Computed values

Formula; Symmetry; Case; Functional; Remark; Result
diffusion of the Si vacancy along the coincidence interface of B20 CoSi(001) with Ti(0001); -; matched at 6:15 surface cells, rotated by 0°, Ti strained by 3.4% and -0.5%; PBEsol; "the same calculation in r2SCAN missed its lab check; an idealized interface; metastable, as the host can rebuild around the defect; not relaxed in its magnetic state; may depend on the cell's width; the interface was relaxed in a higher electronic state"; "migration barrier along [100] 1.40 eV; minimum migration barrier over directions, relative to the bulk value 0.37 eV; migration barrier in the easiest direction minus the bulk's, plus the segregation energy -0.54 eV"
V_O defect in the interface region of a-Al₂O₃ on a-InGa₃Zn₂O₈; -; 0.7 Å into the amorphous Al2O3 from interface 1, total charge 0, reaction: the O vacancy + H2 → 2 H on its cations; RPBE; "one path at one site in one model; not checked against measurements"; "ETS relative to neutral site + H₂(g) 1.73 eV; energy of the reaction-path end point relative to the neutral site and H₂ at infinite separation -0.19 eV"
CH₂CHCHO* + O* → CH₂CHCO* + OH* step on the (0001) surface of Ru; -; -; optB88-vdW//rev-vdW-DF2; the same calculation in rev-vdW-DF2 missed its lab check; E_act vs. separately adsorbed reactants 1.56 eV
alpha-alumina; -; W substituting for Al, neutral, 3 unpaired electrons, 1e20 defects/cm³, averaged over directions; HSE06 (partly with r2SCAN force constants) + T-matrix and Boltzmann transport; "the same calculation in r2SCAN missed its lab check; leaves out scattering by the defect's spin or reorientation; may not be converged in the phonon mesh"; "kL (T = 200 K) 37.3 W/mK; kL (T = 400 K) 19.0 W/mK; kL (T = 600 K) 13.3 W/mK"
ZrO2/SiO2 on Si(001); -; "O atom (bonded to 3 Zr at 2.08 to 2.17 Å; 4.4 Å into the amorphous ZrO2 from the SiO2/ZrO2 interface nearest the channel's upper face) in a stack"; PBEsol ΔSCF on HSE06 geometries; "atoms' shifts narrowly missed their lab check; one small model of the interface; a final state kept from drawing electrons into an empty level; includes this model's interface dipole"; "O 1s CLS (ref. mean BE inside a-SiO₂ on the upper channel surface) -1.76 eV; initial-state component of the O 1s binding-energy shift, referenced to the average peak position inside the a-SiO₂ on the channel's top surface -0.26 eV; core-hole screening component of the oxygen 1s XPS shift from the mean peak position inside the amorphous SiO₂ covering the channel's top face -1.50 eV"
AlN (aluminum nitride); -; Ge substituting for N, net spin 2 μB at charge +3 and 3 μB at charge +2; HSE06; "one charge is never the lowest (negative U); a lower electronic state was found; such energies were too low in their lab check"; "vertical emission energy for radiative capture of an electron by the defect in charge state +3 2.03 eV; vertical photoionization energy for hole emission from charge state +3 3.57 eV"
regular Si-O bond near the interface of SiO2 on Si0.75Ge0.25(001) strained to Si; -; 0.6 Å into the Si0.75Ge0.25 from interface 1, total charge 0, reaction: Si-O + H2O → Si-OH + H-O; r2SCAN+rVV10; "one path at one site in one model; the products have a lower arrangement; not checked against measurements"; "reverse energy barrier 0.21 eV; energy change of the reaction (products minus reactants) 1.44 eV"
cubic Rh (rhodium); Fm-3m, #225; freestanding 0.19 nm (100) film, 1 atomic layer; r2SCAN; magnetic here, unlike the bulk, perhaps spuriously; "largest local magnetic moment on any atom 1.53 Bohr magnetons; net magnetic moment per 1-atom cell (sum of atomic moments) 1.53 Bohr magnetons"
amorphous mixed oxide of indium, gallium and zinc in the atomic proportions 1:1:4; -; "Zn atom (bonded to 4 O; 3.86 Å from the defect) at interstitial H (charge -1; as a hydroxyl; nearest metals Zn at 2.5 Å, Zn at 2.5 Å, Zn at 2.5 Å, Zn at 2.6 Å and Zn at 3.1 Å)"; LAK on r2SCAN geometries; "such values missed their lab check; a learned potential made the glass; metals trap two of the electrons, and in HSE06 such forms are almost never as stable as charge +1"; ⁶⁷Zn quadrupole coupling C_Q (eQV_zz/h) 20.0 MHz
InGaZnO₄ in a low-density amorphous state at 4.75 g/cm³; -; "Ga atom (with a share of the trapped electrons; neighbours O at 1.77, 1.83 and 1.84 Å; nearest metal Zn at 2.75 Å; 1.71 Å from the defect) at an O vacancy (charge 0; the missing O was bonded to 1 In, 1 Ga and 1 Zn; nearest metals In at 1.6 Å, Ga at 1.7 Å, Zn at 1.8 Å, In at 3.7 Å and Zn at 4.0 Å)"; LAK ΔSCF on r2SCAN geometries; "not checked against measurements; a learned potential made the glass"; ΔBE(Ga 2p) relative to the Ga mean in the defect-free film -0.35 eV
gas-phase GeH₂(AsH₃) fragmenting into GeH(AsH₃) and atomic hydrogen; -; -; CCSD(T)//ωB97X-D3(BJ); not checked against measurements; BDE(0 K) 2.95 eV
polar orthorhombic (Pca21) HfO2 with Sr on 3.12% of the cation sites and compensating vacancies on 1.56% of the O sites; -; (001) film at 0% biaxial strain, one quasi-random Hf31SrO63 cell, single domain, axis 1 the long one and 3 along the polarization as counted from fluorite; PBEsol; not checked against measurements; "C44 87 GPa; C55 84 GPa; C66 120 GPa"
low quartz (silica); -; H at an interstitial site neighboring an O self-interstitial, in its lowest form at each charge; HSE06; not checked against measurements; "lowest of the three principal elastic dipole components, charge -1, Fermi level pinned to the VBM (positive = lattice dilation) -0.1 eV; middle of the three eigenvalues of the elastic dipole P, charge state q = -1, Fermi level pinned at the VBM, P > 0 for expansion 5.7 eV; P_max(q = -1, EF = E_VBM), largest eigenvalue of the elastic dipole tensor (positive = expansion) 6.9 eV"
aqueous conversion of [MnCl3(H2O)3] (octahedral, quintet) to [MnCl3(H2O)2] (square pyramidal, quintet); -; balanced by liquid water; r2SCAN-D4/SMD//B3LYP-D4 with no outer waters; not checked against measurements; change in standard Gibbs free energy at 25 °C 10.1 kJ mol⁻¹
Si (silicon); -; divacancy, charge -1, spin 1/2, about Cs symmetry, nucleus: Si with 4 Si at 2.36 Å, 9.69 Å from the atom with the most spin; HSE06; "the ground state is unsure; may not be the lowest state of this charge; may be spin-contaminated; not the lowest state that a search found; the isotropic part lacks core polarization"; "isotropic part of the ²⁹Si hyperfine tensor 24.4 MHz; anisotropic HF interaction constant b for ²⁹Si (defined by A∥ = a + 2b) 4.10 MHz"
amorphous Ga-Zn oxide (Ga:Zn = 1:2); -; "O atom (neighbours Ga at 1.83 Å (which has 4 O), Ga at 1.87 Å (3 O), Zn at 2.07 Å (5 O); 3.2 Å from the defect) at an O vacancy (charge +1; the missing O was bonded to 2 Ga and 2 Zn; nearest metals Zn at 1.7 Å, Ga at 1.8 Å, Ga at 2.2 Å, Zn at 2.9 Å and Ga at 3.6 Å)"; HSE06 on r2SCAN geometries; "not checked against measurements; a learned potential made the glass; this form is never the stable one in HSE06"; "contact hyperfine parameter for O-17 -38.3 MHz; smallest-magnitude ¹⁷O A-tensor principal component -24.7 MHz; intermediate-magnitude principal component of the oxygen-17 hyperfine interaction -25.4 MHz; principal value of A(¹⁷O) with the largest magnitude -64.9 MHz"